With r²SCAN, we obtain for Au2CaF8 (P4/mcc) a C11 of 39.0 GPa, a C12 of 1.2 GPa, a C13 of 16.6 GPa, a C33 of 61.3 GPa, a C44 of 21.5 GPa and a C66 of 13.9 GPa.

Calculations on ZnSr4 (I4/m) with r²SCAN yield a C11 of 21.2 GPa, a C12 of 15.8 GPa, a C13 of 6.4 GPa, a C33 of 33.7 GPa, a C44 of 9.8 GPa and a C66 of 12.8 GPa.

With r²SCAN, we obtain for ScYSi2O7 (C2) a C44 of 77.4 GPa, a C55 of 91.6 GPa, a C66 of 60.5 GPa, a C15 of -11.9 GPa, a C25 of 43.0 GPa and a C35 of 17.9 GPa.

With r2SCAN+rVV10, we obtain for MnCrSe4 (P2/m) a C44 of 36.5 GPa, a C55 of 13.7 GPa, a C66 of 13.2 GPa, a C15 of 0.2 GPa, a C25 of -6.4 GPa and a C35 of 6.7 GPa.

Calculations on MgBa2Sb2 (Cmc21) with r2SCAN+rVV10 yield a C44 of 15.3 GPa, a C55 of 25.6 GPa and a C66 of 27.0 GPa.

With r2SCAN+rVV10, we obtain for Bi7La2O14 (P1) a C11 of 101 GPa, a C12 of 41.0 GPa, a C13 of 18.2 GPa, a C22 of 113 GPa, a C23 of 14.9 GPa and a C33 of 55.4 GPa.

With r²SCAN, we obtain for ZnAgZrMg (F-43m) a C11 of 126 GPa, a C12 of 80.8 GPa and a C44 of 63.8 GPa.

Calculations on WSrBa2O6 (C2/m) with r²SCAN yield a C44 of 27.2 GPa, a C55 of 60.1 GPa, a C66 of 23.2 GPa, a C15 of 11.7 GPa, a C25 of -15.9 GPa and a C35 of -15.2 GPa.

Calculations on C5H4O2N2 (P21/m) with r2SCAN+rVV10 yield a C46 of 0.1 GPa.

Calculations on FeHf2P (P21/m) with r²SCAN yield a C11 of 290 GPa, a C12 of 104 GPa, a C13 of 83.1 GPa, a C22 of 246 GPa, a C23 of 123 GPa and a C33 of 243 GPa.

With r2SCAN+rVV10, we obtain for MgCdTe2 (P3m1) a C11 of 58.6 GPa, a C12 of 33.9 GPa, a C13 of 27.6 GPa, a C33 of 66.7 GPa, a C44 of 10.8 GPa and a C14 of 0.0 GPa.

Calculations on In4ZnHf5 (P4/mmm) with r²SCAN yield a C11 of 184 GPa, a C12 of 62.7 GPa, a C13 of 83.2 GPa, a C33 of 152 GPa, a C44 of 78.8 GPa and a C66 of 42.1 GPa.

With r2SCAN+U, we obtain for Mn2O3 (C2/c) a C11 of 353 GPa, a C12 of 113 GPa, a C13 of 122 GPa, a C22 of 207 GPa, a C23 of 101 GPa and a C33 of 255 GPa.

Calculations on Zn9PdRh2 (P4/mmm) with r²SCAN yield a C11 of 171 GPa, a C12 of 135 GPa, a C13 of 124 GPa, a C33 of 178 GPa, a C44 of 74.7 GPa and a C66 of 82.1 GPa.

With r²SCAN, we obtain for GdSO4Cl (P21/c) a C46 of -4.6 GPa.

With r²SCAN, we obtain for Pt6RhNb2 (C2/m) a C44 of 142 GPa, a C55 of 119 GPa, a C66 of 137 GPa, a C15 of -3.0 GPa, a C25 of 4.9 GPa and a C35 of 3.2 GPa.